AgAu4Zn2Al (space group R-3m) was studied in r2SCAN, where its elastic shear modulus equals 17.8 GPa, its E equals 50.9 GPa, its negative ratio of transverse to axial strain equals 0.43, its mass per unit volume equals 13.5 g cm⁻³, its bulk modulus −V(∂P/∂V) equals 127 GPa and its AU equals 8.2.